Calculated properties

Within r²SCAN-D4//ωB97X-D3(BJ), the gas-phase oxidative addition Rh(MeCp) + CH4 → RhH(MeCp)(CH3) (remark: the same calculation in ωB97M-V missed its lab check on transition metals' reaction enthalpies) is found to have a H(products) − H(reactants) at 298 K of -99.5 kJ mol⁻¹.

Within ωB97M-V//ωB97X-D3(BJ), the gas-phase oxidative addition of H₂S to W(CO)₅ to form WH(SH)(CO)₅ (remark: this method missed its lab check on transition metals' reaction enthalpies; the path may end in a higher isomer of the product) is found to have a H(products) − H(reactants) at 298 K of -91.8 kJ mol⁻¹, a reaction Gibbs energy ΔrG at 100 °C and 1 bar of -39.7 kJ mol⁻¹, a reaction Gibbs energy ΔrG at 200 °C and 1 bar of -25.7 kJ mol⁻¹, a reaction Gibbs energy ΔrG at 300 °C and 1 bar of -12.0 kJ mol⁻¹ and a reaction Gibbs energy ΔrG at 400 °C and 1 bar of 1.5 kJ mol⁻¹.

the gas-phase oxidative addition Mo(EtCp)2 + HCl → MoH(EtCp)2Cl was studied in ωB97M-V//ωB97X-D3(BJ) (remark: this method missed its lab check on transition metals' reaction enthalpies), where its H(products) − H(reactants) at 298 K equals -160.3 kJ mol⁻¹, its reaction Gibbs energy ΔrG at 100 °C and 1 bar equals -97.1 kJ mol⁻¹, its reaction Gibbs energy ΔrG at 200 °C and 1 bar equals -80.0 kJ mol⁻¹, its reaction Gibbs energy ΔrG at 300 °C and 1 bar equals -63.0 kJ mol⁻¹ and its reaction Gibbs energy ΔrG at 400 °C and 1 bar equals -46.0 kJ mol⁻¹.

the gas-phase ligand exchange Mo(CH2CHCH2)4 + SiH3N(CH3)2 → Mo(CH2CHCH2)3(N(CH3)2) + SiH3CH2CHCH2 was studied in PW6B95-D3(BJ)//ωB97X-D3(BJ) (remark: not checked against measurements), where its H(products) − H(reactants) at 298 K equals 85.6 kJ mol⁻¹.

Within ωB97M-V//ωB97X-D3(BJ), the gas-phase formation of Pt(NH₂NH)F₅ and HF from PtF₆ and N₂H₄ by protonolysis (remark: this method missed its lab check on transition metals' reaction enthalpies; a species has a lower, rearranged form; strong spin-orbit coupling is left out) is found to have a H(products) − H(reactants) at 298 K of -349.9 kJ mol⁻¹, a reaction Gibbs energy ΔrG at 100 °C and 1 bar of -355.7 kJ mol⁻¹, a reaction Gibbs energy ΔrG at 200 °C and 1 bar of -357.3 kJ mol⁻¹, a reaction Gibbs energy ΔrG at 300 °C and 1 bar of -359.3 kJ mol⁻¹ and a reaction Gibbs energy ΔrG at 400 °C and 1 bar of -361.3 kJ mol⁻¹.

Within r²SCAN-D4//ωB97X-D3(BJ), the gas-phase protolysis Rh(C2H4)2Cp + CH3C(O)OH → Rh(CH3C(O)O)(C2H4)2 + CpH (remark: the same calculation in ωB97M-V missed its lab check on transition metals' reaction enthalpies) is found to have a H(products) − H(reactants) at 298 K of 68.5 kJ mol⁻¹.

the gas-phase ligand exchange Al(CH3CH(CH3)O)(CH3)2 + In(CH3)3 → Al(CH3)3 + In(CH3CH(CH3)O)(CH3)2 was studied in ωB97M-V//ωB97X-D3(BJ) (remark: not checked against measurements), where its H(products) − H(reactants) at 298 K equals 75.7 kJ mol⁻¹, its reaction Gibbs energy ΔrG at 100 °C and 1 bar equals 82.6 kJ mol⁻¹, its reaction Gibbs energy ΔrG at 200 °C and 1 bar equals 84.3 kJ mol⁻¹, its reaction Gibbs energy ΔrG at 300 °C and 1 bar equals 85.9 kJ mol⁻¹ and its reaction Gibbs energy ΔrG at 400 °C and 1 bar equals 87.6 kJ mol⁻¹.

the metathesis reaction Ni(CH₂CHCH₂)₂ + Ga(CH₃)₃ → Ni(CH₂CHCH₂)(CH₃) + Ga(CH₂CHCH₂)(CH₃)₂ in the gas phase was studied in ωB97M-V//ωB97X-D3(BJ) (remark: not checked against measurements), where its H(products) − H(reactants) at 298 K equals 144.8 kJ mol⁻¹, its reaction Gibbs energy ΔrG at 100 °C and 1 bar equals 128.5 kJ mol⁻¹, its reaction Gibbs energy ΔrG at 200 °C and 1 bar equals 124.4 kJ mol⁻¹, its reaction Gibbs energy ΔrG at 300 °C and 1 bar equals 120.3 kJ mol⁻¹ and its reaction Gibbs energy ΔrG at 400 °C and 1 bar equals 116.2 kJ mol⁻¹.

the gas-phase silylation Sc(acac)3 + SiH4 → Sc(SiH3)(acac)2 + Hacac (Hacac: acetylacetone (enol), acac: acetylacetonate) was studied in r²SCAN-D4//ωB97X-D3(BJ) (remark: not checked against measurements), where its H(products) − H(reactants) at 298 K equals 241.8 kJ mol⁻¹.

Within ωB97M-V//ωB97X-D3(BJ), the gas-phase abstraction Cu(P(CH3)3)(acac) + H → Cu(CH3C(O)CHC(CH2)O)(P(CH3)3) + H2 (acac: acetylacetonate) (remark: this method missed its lab check on transition metals' reaction enthalpies) is found to have a H(products) − H(reactants) at 298 K of -34.9 kJ mol⁻¹, a reaction Gibbs energy ΔrG at 100 °C and 1 bar of -42.0 kJ mol⁻¹, a reaction Gibbs energy ΔrG at 200 °C and 1 bar of -44.3 kJ mol⁻¹, a reaction Gibbs energy ΔrG at 300 °C and 1 bar of -46.8 kJ mol⁻¹ and a reaction Gibbs energy ΔrG at 400 °C and 1 bar of -49.4 kJ mol⁻¹.

Within PW6B95-D3(BJ)//ωB97X-D3(BJ), the gas-phase oxidative addition of CH₄ to Pt(CH₃)₂(CO)₂ to form PtH(CH₃)₃(CO)₂ (remark: the same calculation in ωB97M-V missed its lab check on transition metals' reaction enthalpies; the path may end in a higher isomer of the product) is found to have a H(products) − H(reactants) at 298 K of 155.2 kJ mol⁻¹.

Within r²SCAN-D4//ωB97X-D3(BJ), the gas-phase addition CrO2Cl2 + CH3OH → Cr(OHCH2O)(OH)Cl2 (remark: not checked against measurements) is found to have a H(products) − H(reactants) at 298 K of -147.8 kJ mol⁻¹.

Within ωB97M-V//ωB97X-D3(BJ), the gas-phase protolysis Cu(dmap)2 + CH3OH → Cu(CH3O)(dmap) + Hdmap (Hdmap: 1-dimethylamino-2-propanol, dmap: 1-dimethylamino-2-propoxide) (remark: this method missed its lab check on transition metals' reaction enthalpies) is found to have a H(products) − H(reactants) at 298 K of 92.0 kJ mol⁻¹, a reaction Gibbs energy ΔrG at 100 °C and 1 bar of 72.3 kJ mol⁻¹, a reaction Gibbs energy ΔrG at 200 °C and 1 bar of 67.3 kJ mol⁻¹, a reaction Gibbs energy ΔrG at 300 °C and 1 bar of 62.4 kJ mol⁻¹ and a reaction Gibbs energy ΔrG at 400 °C and 1 bar of 57.6 kJ mol⁻¹.

the gas-phase oxidative addition Ru(CH2CHCH2)2 + CH3CH2I → Ru(CH2CHCH2)2(C2H5)I was studied in PW6B95-D3(BJ)//ωB97X-D3(BJ) (remark: the same calculation in ωB97M-V missed its lab check on transition metals' reaction enthalpies; the path may end in a higher isomer of the product), where its H(products) − H(reactants) at 298 K equals -156.7 kJ mol⁻¹.

Within r²SCAN-D4//ωB97X-D3(BJ), the metathesis reaction TaI₅ + SiCl₄ → TaClI₄ + SiCl₃I in the gas phase (remark: not checked against measurements) is found to have a H(products) − H(reactants) at 298 K of 1.0 kJ mol⁻¹.

the gas-phase protolysis Al(CH3)2(NH2) + NH3 → Al(CH3)(NH2)2 + CH4 was studied in PW6B95-D3(BJ)//ωB97X-D3(BJ), where its H(products) − H(reactants) at 298 K equals -91.0 kJ mol⁻¹.